crystal, symmetry, case, theory, remark, N↑ − N↓ in the atom's Voronoi cell [electrons]
4H-SiC, P63mc, "F_C–Al_Si complex, 4H polytype, charge +1, spin 1/2, on the hexagonal site of Si and the quasi-cubic site of C, about Cs symmetry, nucleus: Si with 3 C at 1.83 to 1.85 Å, with the most spin, mean of 2 alike", r2SCAN on HSE06 geometries, this charge is never the stable one, 0.248
monoclinic HfO2, P21/c, "Lu on Hf's site next to Ti on Hf's site, charge +1, spin 1, about C1 symmetry, nucleus: Hf with 7 O at 2.03 to 2.21 Å, 4.46 Å from the atom with the most spin", DD-PBE0 on HSE06 geometries, -, -0.015